Within hybrid DFT (HSE06), an aluminum monovacancy in aluminium nitride (charge 0, spin 3/2, about C3v symmetry, nucleus: N with 3 Al at 1.86 Å, 3.36 Å from the atom with the most spin) is found to have an isotropic ¹⁴N hyperfine coupling a of 10.1 MHz, an axial ¹⁴N hyperfine coupling b (A∥ = a + 2b) of 8.54 MHz, a quadrupole coupling eQVzz/h of ¹⁴N of 3.58 MHz, a field-gradient asymmetry η of 0.00, a net spin on the atom (in its Voronoi cell) of 0.547 electrons and a net s spin on the atom (in its PAW sphere) of 0.018 electrons.
Within DFT-PBEsol, TaNi2 (I4/mmm) (r2SCAN structure) (remark: the lattice has imaginary phonons at 295 K in one or more functionals) is found to have a mean Fermi velocity of 4.71 ×10⁵ m/s.
interstitial H near the interface of amorphous HfO2 on monolayer MoS2 (5.4 Å into the amorphous HfO2 from interface 2, bonded to 1 O at charge +1, bonded to 3 Hf at charge -1) was studied in HSE06+D3(BJ) (remark: one site in one model; one charge is only metastable; this method missed its lab check), where its transition level above valence band of monolayer MoS2 (+1/-1) equals 3.07 eV, its transition level below conduction band of monolayer MoS2 (+1/-1) equals -0.95 eV, its transition level above valence band of amorphous HfO2 (+1/-1) equals 3.94 eV and its transition level below conduction band of amorphous HfO2 (+1/-1) equals 1.61 eV.
Within r2SCAN on r2SCAN+rVV10 geometries, the reaction Ta-N + HF → Ta-F + H-N of one molecule with one Ta-N bond in a-Ta3N5 (at one 2.07 Å bond picked as typical, with the attacked Ta bonded to 5 N, and the leaving N to 3 Ta at angles of 103° and 121° to the bond) (remark: the same calculation in r2SCAN+rVV10 missed its lab check on reaction energies; a learned potential made the glass; other bonds change too; the search is unsure in glasses with a metal; the molecule splits at another bond first; the attacked bond doesn't fully break) is found to have a reaction energy (from the free gas and the empty glass, negative if favourable) of -0.48 eV.
a Si dangling bond (backed by two Si and one O) with added F near the interface of HfO2/nitrided SiO2 on Si(001) (0.4 Å into the Si from interface 4, the lower (001) face of Si against SiO2) was studied in hybrid DFT (HSE06) (remark: one site in one model; the site was built around H, so may be tight; a lower structure may be missing; not checked against measurements), where its binding energy (positive if bound) relative to interstitial F 6.5 Å into the Si (Fermi level at the VBM of Si) equals 2.66 eV, its binding energy (positive if bound) relative to interstitial F 6.5 Å into the Si (Fermi level at mid-gap of Si) equals 3.47 eV and its binding energy (positive if bound) relative to interstitial F 6.5 Å into the Si (Fermi level at the CBM of Si) equals 3.47 eV.
Within optB88-vdW//rev-vdW-DF2, the reaction CH2C(CH)CH2O* → CH2C(C)CH2O* + H* on Ru(10-15) (remark: the same calculation in rev-vdW-DF2 missed its lab check) is found to have an activation barrier from the adsorbed reactant of 0.14 eV.
Within ωB97M-V/C-PCM//B3LYP-D4, the aqueous cleavage of the Hf-O bond of HfF3-OSi(OH)3 (a cluster model of a silicate of Hf) by HF (3 further explicit waters, etchant at 1 mol/L, a path on which the metal first binds the new group) (remark: this method missed its lab check; includes the metal's uptake of water; the metal may hold too few waters; forms with a further bridge, which can be much lower, were left out) is found to have a Gibbs energy of the product complex relative to the separated reactants (25 °C) of -131.3 kJ/mol.
The reaction Si-O + HF → Si-F + H-O of one molecule with one Si-O bond in a-Zn2SiO4 (at one 1.65 Å bond picked as typical, with the attacked Si bonded to 4 O, and the leaving O to 1 Si and 2 Zn at angles of 117° and 134° to the bond, in the product) was studied in r2SCAN+rVV10 (remark: a learned potential made the glass; other bonds change too), where its Bader charge of the attacked Si equals 3.24 e, its Bader charge of the leaving O equals -1.26 e, its Bader charge of the molecule's F equals -0.88 e and its Bader charge of the transferred H equals 0.63 e.
Within PBE0-D3(BJ)//ωB97X-D3(BJ), the gas-phase dissociative electron attachment e⁻ + GeBr4 → GeBr3⁻ + Br (remark: not checked against measurements) is found to have a thermochemical threshold energy at 0 K of -0.71 eV.
ring-C6 adsorbed on Al-terminated θ-CuAl2(001) (ring-C6: a ring of bare carbon atoms) was studied in rev-vdW-DF2 (remark: the surface itself rearranges), where its work function change on adsorption (one adsorbate per 1.46 nm²) equals 0.16 eV and its highest harmonic wavenumber of the adsorbate equals 1175 cm-1.
Tetrakis(dimethylamido)hafnium adsorbed on a full inhibitor layer of butyltrihydroxysilane (bound by Si(nBu)(OH)3 + NH2* → SiC4H11O3* + NH3; 3.4 per nm²) on a-Si3N4 slab terminated by NH2 (4.3 nm⁻²) and NH (4.3 nm⁻²) (1.16 nm² cell) was studied in r2SCAN+rVV10 (remark: not checked against measurements; one patch of a glass that a learned potential made; the slab has a lower form), where its molecular adsorption energy (negative if bound) equals -0.80 eV.
Within scalar-relativistic r2SCAN, an isolated pair of neutral Mg and Co atoms (lowest electronic state found) is found to have a highest occupied orbital energy (0.45 Å apart) of -4.76 eV, a highest occupied orbital energy (0.5 Å apart) of -4.35 eV, a highest occupied orbital energy (0.6 Å apart) of -3.88 eV, a highest occupied orbital energy (0.7 Å apart) of -3.62 eV, a highest occupied orbital energy (0.8 Å apart) of -3.28 eV and a highest occupied orbital energy (0.9 Å apart) of -3.08 eV.